Simulation summary

[LAK on r²SCAN geometries] hafnium-doped α-Ga2O3 (R-3c), 6.25% Ga-site substitution, 2.6×10²¹ cm⁻³, neutral dopants arranged periodically, fixed undoped r2SCAN cell, without spin-orbit interaction (remark: not checked against measurements): mean position above E_v of the Hf d level in the conduction band = 6.55 eV, lower edge of the Hf d level in the conduction band relative to the VBM = 6.30 eV, high-energy edge of the hafnium d level in the conduction band, measured from the top of the valence band = 6.99 eV, filling factor of the Hf d level inside the conduction band (CB) = 0.0 %, percentage hafnium character of the resonant Hf d level in the conduction band = 64 %